First-principles data

gas-phase reaction CrO2Et2 → CrO2HEt + C2H4 by transition-state theory on ωB97M(2)//ωB97M-V (remark: not checked against measurements) → log10 of the high-pressure-limit rate constant in s⁻¹ at 200 °C -0.6, log10 of the high-pressure-limit rate constant in s⁻¹ at 300 °C 1.9, log10 of the high-pressure-limit rate constant in s⁻¹ at 400 °C 3.6
neutral Sn atom interacting with a neutral Pb atom in vacuum, energy: CM frame, scattering: classical, potential: repulsive part, state: lowest found by scalar-relativistic MP2 (remark: not checked against measurements) → momentum-transport cross section for collisions at 100 eV 5.85 Å², momentum-transport cross section for collisions at 300 eV 3.92 Å²